First-principles data

When AgNa<sub>2</sub>PO<sub>4</sub> (#121) is calculated with r²SCAN, the effective mass of electrons is 0.47 m₀.